[r²SCAN] ZnGa3Al3 (space group P63/m): absorption of a small sphere in water (400 to 700 nm) = 1.0 μm²/μm³, absorption of a small sphere in water (700 to 1350 nm) = 0.25 μm²/μm³